r2SCAN meta-GGA run on PtSi53 (F-43m) finished: bulk modulus = 97 GPa
r2SCAN meta-GGA run on Cu3Ga2Al3 (R3m) finished: bulk modulus = 107 GPa
r2SCAN meta-GGA run on ZnIn2Al2O7 (R3m) finished: bulk modulus = 195 GPa
r2SCAN meta-GGA run on BaTm₂NiO₅ (P4/mbm) finished: bulk modulus = 166 GPa
r2SCAN meta-GGA run on MgZrN₂ (P3m1) finished: bulk modulus = 176 GPa
r2SCAN meta-GGA run on PtRhO₂N (P2₁/c) finished: bulk modulus = 270 GPa
r2SCAN+rVV10 run on AlGe₁₄VO₃₂ (Cmmm) finished: bulk modulus = 255 GPa
r2SCAN meta-GGA run on Ruddlesden-Popper Sr2HfO4 (I4/mmm) finished: bulk modulus = 133 GPa
r2SCAN meta-GGA run on K₂BeO₂ (P2₁/c) finished: bulk modulus = 43 GPa
r2SCAN meta-GGA run on double perovskite Ba₂ScSbO₆ finished: bulk modulus = 154 GPa
r2SCAN meta-GGA run on PON (P3₂) finished: bulk modulus = 88 GPa; vs lab value: PON (cristobalite-type, I-42d): bulk modulus = 80 GPa (298 K, rough Birch-Murnaghan fit to all P-V data, including above the 12-20 GPa transition, synchrotron X-ray diffraction compression)
r2SCAN meta-GGA run on Sc₂ZrNbN₄ (P4/mmm) finished: bulk modulus = 255 GPa
r2SCAN meta-GGA run on TaRh2B (Pnma) finished: bulk modulus = 293 GPa
r2SCAN meta-GGA run on monoclinic ScOF finished: bulk modulus = 156 GPa
r2SCAN meta-GGA run on bowieite (Rh₂S₃) finished: bulk modulus = 161 GPa
r2SCAN meta-GGA run on Ba2AlTaO6 (Fm-3m) finished: bulk modulus = 178 GPa
r2SCAN meta-GGA run on TaO(AsO4) (Pnma) finished: bulk modulus = 122 GPa
r2SCAN meta-GGA run on KSc2F7 (Cmmm) finished: bulk modulus = 82 GPa
r2SCAN meta-GGA run on ScInS3 (I41/amd) finished: bulk modulus = 58 GPa
r2SCAN meta-GGA run on BaI₂ (Fm3̄m) finished: bulk modulus = 21 GPa
r2SCAN+rVV10 run on Na₃YBr₆ (C2/m) finished: bulk modulus = 15 GPa
r2SCAN meta-GGA run on Ba₂RhTaO₆ (Fm3̄m) finished: bulk modulus = 178 GPa
r2SCAN meta-GGA run on RbPaO3 (Pm-3m) finished: bulk modulus = 143 GPa
r2SCAN meta-GGA run on ZnBe2O3 (Cmc21) finished: bulk modulus = 197 GPa